First-principles data

TASK run on oxygen vacancy close to the interface between amorphous SiO₂ and (010) β-Ga₂O₃, 0.9 Å from interface 1 on the β-Ga₂O₃ side, 3-fold Ga-coordinated site (remark: one site in one model; the same calculation in HSE06 missed its lab check) finished: (+2/0) defect level above EV of β-Ga₂O₃ = 2.07 eV
r2SCAN meta-GGA run on an O vacancy near the interface of amorphous Al2O3 on β-Ga2O3(-201), 1.4 Å into the amorphous Al2O3 from interface 1, at a site bonded to 3 Al (remark: one site in one model; a lower structure may be missing; the same calculation in HSE06 missed its lab check) finished: (+2/0) defect level above EV of β-Ga₂O₃ = 2.95 eV